Computed values

Within WC, Sn5Ge4Pb3 [P3m1] (remark: doubtful: it includes the strain energy of another functional's geometry) is found to have a ΔH<sub>f</sub> of 0.2 eV atom⁻¹.
TiNb2CN2 [Amm2] was studied in PET-OMat-S (machine-learned potential), where its ΔH<sub>f</sub> equals -0.9 eV atom⁻¹.
Within r2SCAN, LaScZn<sub>2</sub> [P4/mmm] is found to have a ΔH<sub>f</sub> of -0.3 eV atom⁻¹.
Mg<sub>2</sub>SnGeO<sub>6</sub> [R3] was studied in optPBE-vdW, where its ΔH<sub>f</sub> equals -2.3 eV atom⁻¹.
YCuAu4 [R3m] was studied in SCAN (remark: doubtful: it includes the strain energy of another functional's geometry), where its ΔH<sub>f</sub> equals -0.6 eV atom⁻¹.
Within AM05, Hg<sub>4</sub>SSe<sub>2</sub>Te [R3m] is found to have a ΔH<sub>f</sub> of -0.2 eV atom⁻¹.
A15 Mo3Pt [Pm-3n] was studied in PBEsol, where its ΔH<sub>f</sub> equals -0.1 eV atom⁻¹.
Within r2SCAN, Ga<sub>3</sub>AlPBi<sub>3</sub> [Amm2] is found to have a ΔH<sub>f</sub> of 0.0 eV atom⁻¹.
Within HSE06, W<sub>2</sub>NbAl [P4<sub>2</sub>/mmc] (remark: doubtful: it includes the strain energy of another functional's geometry) is found to have a ΔH<sub>f</sub> of -0.2 eV atom⁻¹.
Within PBEsol, Ag2SnGeCl6 [R3] is found to have a ΔH<sub>f</sub> of -0.7 eV atom⁻¹.
As<sub>3</sub>AlN<sub>3</sub>Sb [Cm] was studied in SCAN (remark: doubtful: it includes the strain energy of another functional's geometry), where its ΔH<sub>f</sub> equals 0.2 eV atom⁻¹.
TiRu<sub>7</sub> [Fm-3m] was studied in r2SCAN+rVV10, where its ΔH<sub>f</sub> equals -0.1 eV atom⁻¹.
CuAuIn<sub>4</sub> [P4/mmm] was studied in PBEsol, where its ΔH<sub>f</sub> equals -0.1 eV atom⁻¹.
Ca4TeO3 [Pm-3m] was studied in MS1, where its ΔH<sub>f</sub> equals -2.0 eV atom⁻¹.
Within LDA, SrCuZn<sub>2</sub>In [Imm2] (remark: doubtful: it includes the strain energy of another functional's geometry) is found to have a ΔH<sub>f</sub> of -0.2 eV atom⁻¹.
Within SevenNet-0+D3(BJ) (machine-learned potential), BaHfN<sub>2</sub> [I-42d] is found to have a ΔH<sub>f</sub> of -1.4 eV atom⁻¹.
La<sub>2</sub>ScGe<sub>2</sub> [Immm] was studied in LDA, where its ΔH<sub>f</sub> equals -0.8 eV atom⁻¹.
CaAg<sub>2</sub>Ge<sub>2</sub> [I4/mmm] was studied in r2SCAN, where its ΔH<sub>f</sub> equals -0.3 eV atom⁻¹.
aluminium niobate [Pnc2] was studied in r2SCAN+D3(BJ)-ATM, where its ΔH<sub>f</sub> equals -3.1 eV atom⁻¹.
Within r2SCAN, BeHg<sub>2</sub>Se<sub>2</sub>Te [Imm2] is found to have a ΔH<sub>f</sub> of -0.4 eV atom⁻¹.
Within MACE-MPA-0 (machine-learned potential), HfCo<sub>2</sub>B<sub>2</sub> [I4/mmm] is found to have a ΔH<sub>f</sub> of -0.7 eV atom⁻¹.
AuGeAs [P3m1] was studied in RPA@r2SCAN, where its ΔH<sub>f</sub> equals 0.2 eV atom⁻¹.
Pt<sub>4</sub>Au [I4/m] was studied in PBEsol, where its ΔH<sub>f</sub> equals 0.1 eV atom⁻¹.
Within r2SCAN, B<sub>2</sub>NP [I-42d] is found to have a ΔH<sub>f</sub> of -0.5 eV atom⁻¹.
silver aluminum disulfide [P4<sub>2</sub>/m] was studied in MACE-MPA-0 (machine-learned potential), where its ΔH<sub>f</sub> equals -0.7 eV atom⁻¹.
HfIrCo<sub>4</sub> [F-43m] was studied in r2SCAN+rVV10 (remark: doubtful: it includes the strain energy of another functional's geometry), where its ΔH<sub>f</sub> equals -0.3 eV atom⁻¹.
Y3NiIn2Al3 [P-62m] was studied in r2SCAN, where its ΔH<sub>f</sub> equals -0.6 eV atom⁻¹.
Within PET-OMAD-S (machine-learned potential), Mg<sub>3</sub>AsCl<sub>3</sub> [Pm-3m] is found to have a ΔH<sub>f</sub> of -1.4 eV atom⁻¹.
Within SG4, Zr<sub>2</sub>InS<sub>4</sub> [P2/m] is found to have a ΔH<sub>f</sub> of -1.3 eV atom⁻¹.
Li<sub>2</sub>BiIO<sub>6</sub> [Fm-3m] was studied in PBEsol (remark: doubtful: two programs disagree under PBEsol), where its ΔH<sub>f</sub> equals -1.0 eV atom⁻¹.
HfMoN [P4/nmm] was studied in HSE06, where its ΔH<sub>f</sub> equals -1.2 eV atom⁻¹.
LiHgN [R3m] was studied in r2SCAN, where its ΔH<sub>f</sub> equals -0.3 eV atom⁻¹.